{"formula": "wurtzite beryllium oxide", "sg": "#186", "case": "fluorine interstitial, charge -1", "xc": "PBEsol", "on-site force constant of F (softest direction) [eV/Å²]": 20.1, "on-site force constant of F (intermediate direction) [eV/Å²]": 27.2, "on-site force constant of F (stiffest direction) [eV/Å²]": 27.2}
{"formula": "alpha-gallium oxide", "sg": "#167", "case": "fluorine-on-oxygen substitution, charge +1", "xc": "PBEsol", "on-site force constant of F (softest direction) [eV/Å²]": 4.2, "on-site force constant of F (intermediate direction) [eV/Å²]": 6.8, "on-site force constant of F (stiffest direction) [eV/Å²]": 9.8}
{"formula": "zincblende indium phosphide", "sg": "#216", "case": "fluorine-on-phosphorus substitution, neutral, F relaxed off the site, like an interstitial beside a vacancy", "xc": "PBEsol", "remark": "rough, as an atom is too loosely held to be harmonic", "on-site force constant of F (softest direction) [eV/Å²]": 0.6, "on-site force constant of F (intermediate direction) [eV/Å²]": 1.8, "on-site force constant of F (stiffest direction) [eV/Å²]": 7.6}
{"formula": "hexagonal gallium nitride", "case": "fluorine-on-nitrogen substitution, charge +2", "xc": "r²SCAN", "on-site force constant of F (softest direction) [eV/Å²]": 3.6, "on-site force constant of F (intermediate direction) [eV/Å²]": 3.7, "on-site force constant of F (stiffest direction) [eV/Å²]": 3.7}
{"formula": "C", "sg": "Fd-3m", "case": "interstitial F, neutral, 1 unpaired electron", "xc": "r²SCAN", "remark": "rough, as an atom is too loosely held to be harmonic", "on-site force constant of F (softest direction) [eV/Å²]": 5.1, "on-site force constant of F (intermediate direction) [eV/Å²]": 10.2, "on-site force constant of F (stiffest direction) [eV/Å²]": 86.5}
{"formula": "zinc-blende InAs", "sg": "F-43m", "case": "interstitial F, charge -1", "xc": "HSE06", "on-site force constant of F (in any direction) [eV/Å²]": 3.0}
{"formula": "zincblende gallium arsenide", "sg": "#216", "case": "fluorine interstitial, charge -1", "xc": "PBEsol", "on-site force constant of F (in any direction) [eV/Å²]": 3.1}
{"formula": "BN (boron nitride)", "sg": "#216", "case": "fluorine-on-nitrogen substitution, neutral", "xc": "HSE06", "remark": "from a small supercell, whose images affect the defect strongly; rough, as a distortion around the defect is nearly unstable", "on-site force constant of F (softest direction) [eV/Å²]": 4.3, "on-site force constant of F (intermediate direction) [eV/Å²]": 4.3, "on-site force constant of F (stiffest direction) [eV/Å²]": 7.8}
{"formula": "rutile germanium dioxide", "sg": "#136", "case": "fluorine-on-oxygen substitution, charge +1", "xc": "r²SCAN", "on-site force constant of F (softest direction) [eV/Å²]": 5.4, "on-site force constant of F (intermediate direction) [eV/Å²]": 8.4, "on-site force constant of F (stiffest direction) [eV/Å²]": 13.7}
{"formula": "zincblende gallium phosphide", "sg": "#216", "case": "fluorine-on-phosphorus substitution, neutral, F relaxed off the site, like an interstitial beside a vacancy", "xc": "r²SCAN", "on-site force constant of F (softest direction) [eV/Å²]": 1.5, "on-site force constant of F (intermediate direction) [eV/Å²]": 2.9, "on-site force constant of F (stiffest direction) [eV/Å²]": 8.1}